Simulation summary

gas-phase dissociation BMe(OH)2 → B(OH)2 + CH3 by B2GP-PLYP-D3(BJ)//ωB97X-D3(BJ) (remark: not checked against measurements) -> bond cleavage energy at 0 K 4.40 eV
scission of a free CH2FCH2F molecule yielding two separate CH2F fragments, parent molecule: 1,2-difluoroethane by CCSD(T)//ωB97X-D3(BJ) (remark: not checked against measurements) -> bond cleavage energy at 0 K 3.92 eV
reaction TiF2Cl2(g) → TiFCl2(g) + F(g) by B2GP-PLYP-D3(BJ)//ωB97X-D3(BJ) (remark: not checked against measurements) -> bond cleavage energy at 0 K 5.55 eV
the gas-phase dissociation SiMe3(O2CH) → SiMe3 + O2CH by CCSD(T)//ωB97X-D3(BJ) (remark: not checked against measurements) -> bond cleavage energy at 0 K 5.52 eV